crystal, system, functional, remark, free energy rise between the two structures that determine the ωB97M-V barrier (25 °C) [kJ/mol]
aqueous Si-O scission with HF2⁻ as the etching species (SiH(GeH3)2-OH cluster for SiGe), "3 additional explicit water molecules, 1 M etchant, associative mechanism", B3LYP-D4/C-PCM, this method missed its lab check, 65.8
aqueous reaction of water with the MoO3 model cluster MoO2(OH)-OMoO2OH that breaks the Mo–O bond, "neat H₂O, hydrolytic route, 6 added explicit H₂O", B3LYP-D4/C-PCM, "this method missed its lab check; the metal has fewer neighbors than in many solids, so may react far more easily than its film; the metal may hold too few waters; ωB97M-V's barriers on metals are below measured ones; forms with a further bridge, which can be much lower, were left out", 67.3
Si-N cleavage reaction in silicon nitride wet etching by aqueous H2PO4⁻ (model cluster Si(NHSiH3)F2-NHSiH3), "3 additional explicit water molecules, 1 M etchant, associative mechanism", B3LYP-D4/C-PCM, this method missed its lab check; ωB97M-V's Si-N barriers are far below those from measured etch rates, 41.9
wet-etch step in which H3PO4 in water breaks the Ti-O bond of the TiO2 cluster model Ti(OH)3-OTi(OH)3, "1 supplementary explicit water, [etchant] 1 mol/L, the new group coordinating to the metal as the first step", B3LYP-D4/C-PCM, "this method missed its lab check; rough, as its top isn't a saddle; B3LYP-D4 and ωB97M-V disagree, so the saddle may be misplaced; the metal has fewer neighbors than in many solids, so may react far more easily than its film; the metal may hold too few waters; ωB97M-V's barriers on metals are below measured ones; forms with a further bridge, which can be much lower, were left out", 11.9
aqueous cleavage of the Ge-O bond of Ge(OH)3-OSiH3 (a cluster model of SiGe's oxide) by oxalic acid, "3 additional explicit water molecules, 1 M etchant, associative mechanism", B3LYP-D4/C-PCM, this method missed its lab check, 47.0
oxidative attack of Br2 on the In–N bond of the InCl2(H2O)–NH2 cluster model of InN in water, "3 additional explicit water molecules, 1 M etchant, stepwise oxidation", B3LYP-D4/C-PCM, "this method missed its lab check; rough, as its top isn't a saddle; the metal has fewer neighbors than in many solids, so may react far more easily than its film; the metal may hold too few waters; ωB97M-V's barriers on metals are below measured ones", 72.6
oxidative attack of Cl2 on the Si–Si bond of Si(SiH3)(OH)2–SiH3 (a cluster representing silicon) in water, "3 additional explicit water molecules, 1 M etchant, single-step oxidation", B3LYP-D4/C-PCM, this method missed its lab check, 50.3
"aqueous cleavage of the Ga-O bond of Ga(OH)2(H2O)-OSn(OH)3 (a cluster model of an oxide of In, Ga, Zn or Sn, such as IGZO or ITO) by HF2⁻", "3 extra explicit H2O, [etchant] = 1 M, incoming ligand coordinates to the metal first", B3LYP-D4/C-PCM, "this method missed its lab check; the metal has fewer neighbors than in many solids, so may react far more easily than its film; the metal may hold too few waters; ωB97M-V's barriers on metals are below measured ones; forms with a further bridge, which can be much lower, were left out", 31.1
aqueous Ge-O scission with HF2⁻ as the etching species (Ge(OH)-OGeOH cluster for GeO), "3 additional explicit water molecules, 1 M etchant, associative mechanism", B3LYP-D4/C-PCM, this method missed its lab check, 52.2
F⁻-induced W–O bond scission in the WO3 model cluster WO2(OH)-OWO2OH in water, "2 extra explicit H2O, [etchant] = 1 M, incoming ligand coordinates to the metal first", B3LYP-D4/C-PCM, "this method missed its lab check; the metal has fewer neighbors than in many solids, so may react far more easily than its film; the metal may hold too few waters; ωB97M-V's barriers on metals are below measured ones; forms with a further bridge, which can be much lower, were left out", 39.8
"low-k organosilicate cluster model Si(CH3)2O(SiH2O)3 (ring), Si-O bond of Si(CH3)2-O, aqueous cleavage by HF2⁻", "3 additional explicit water molecules, 1 M etchant, associative mechanism", B3LYP-D4/C-PCM, this method missed its lab check, 82.9
the aqueous cleavage of the Si-Si bond of SiH2(SiH3)-SiH3 (a cluster model of silicon) by HF, "1 further explicit water, etchant at 1 mol/L, associative path", B3LYP-D4/C-PCM, this method missed its lab check, 169.9
oxidative attack of Br2 on the Zn–Se bond of the Zn(OH)(H2O)2–SeH cluster model of ZnSe in water, "3 additional explicit water molecules, 1 M etchant, stepwise oxidation", B3LYP-D4/C-PCM, "this method missed its lab check; the metal has fewer neighbors than in many solids, so may react far more easily than its film; the metal may hold too few waters; ωB97M-V's barriers on metals are below measured ones", 0.2
the aqueous cleavage of the Si-Cl bond of Si(SiH3)3-Cl (a cluster model of silicon after a halogen's etch) by F⁻, "1 further explicit water, etchant at 1 mol/L, associative path", B3LYP-D4/C-PCM, "this method missed its lab check; rough, as its top isn't a saddle; with so few waters the barrier may be far off", 31.0
NH3-facilitated water attack on cluster-modeled SiCN (Si(CH3)(OH)2-NHSiH3) with Si-N bond rupture in an aqueous medium, "3 additional explicit water molecules, 1 M etchant, associative mechanism", B3LYP-D4/C-PCM, this method missed its lab check; ωB97M-V's Si-N barriers are far below those from measured etch rates, 89.1
wet-etch step in which HF in water breaks the Mo-O bond of the MoO3 cluster model MoO2(OH)-OMoO2OH, "6 extra explicit H2O, [etchant] = 1 M, incoming ligand coordinates to the metal first", B3LYP-D4/C-PCM, "this method missed its lab check; the metal has fewer neighbors than in many solids, so may react far more easily than its film; the metal may hold too few waters; ωB97M-V's barriers on metals are below measured ones; forms with a further bridge, which can be much lower, were left out", 42.0
H3PO4-facilitated water attack on cluster-modeled SiO2 (Si(OSiH3)2F-OSiH3) with Si-O bond rupture in an aqueous medium, "3 additional explicit water molecules, 1 M etchant, associative mechanism", B3LYP-D4/C-PCM, this method missed its lab check, 58.8
"SiF3-CH2Cl cluster (modelling a low-k film, as deposited or after a plasma) undergoing Si-C bond cleavage by OH⁻ in water", "3 additional explicit water molecules, 1 M etchant, associative mechanism", B3LYP-D4/C-PCM, this method missed its lab check, 139.7
aqueous cleavage of the Si-O bond of Si(OH)3-OH by OH⁻ with N(CH3)4⁺, "3 more waters included explicitly, 1 mol dm⁻³ etchant with its components already associated, proceeds associatively", B3LYP-D4/C-PCM, this method missed its lab check, 66.2